DFT results

We ran r2SCAN on the tantalum gallium carbide Ta4GaC2 (Cmcm) and found that its average Bader volume per Ta atom is 13.7 Å³, its average Bader volume per Ga atom is 17.7 Å³ and its average Bader volume per C atom is 11.6 Å³. When the magnesium zinc arsenide Mg2ZnAs2 (Ibam) is calculated with r2SCAN, the average Bader volume per Mg atom is 6.7 Å³, the average Bader volume per Zn atom is 14.7 Å³ and the average Bader volume per As atom is 35.3 Å³.